Simulation summary

Formula  Space group  Method  Remark  E_mix (ref. Ba5Bi2O2 and Ca5Bi2O2, both P4/mmm) [meV per atom]
Ba1 Bi2 Ca4 O2  Pmm2  r2SCAN  doubtful: the cell and its end members may not have kept one structure  56.60
Ba2 Bi2 Ca3 O2  P-4m2  HSE06  doubtful: the cell and its end members may not have kept one structure  58.27